First-principles data

r2SCAN run on ordered WNbSi3.5Ge0.5 in I4mm, tetragonal finished: ΔE_f = -0.33 eV atom⁻¹
EAM (force field) run on Ta3WCo2 in Fmm2, +1.5% biaxial strain in the (001) plane finished: atomic volume = 15.6 Å³ per atom